Calculated properties

We ran LDA on a neutral zinc vacancy in Zr2RuZn3 (R-3m) (relative to the pure elements, supercell of 24 atoms) (remark: doubtful: it includes the strain energy of another functional's geometry) and found that its E_f is 2.33 eV.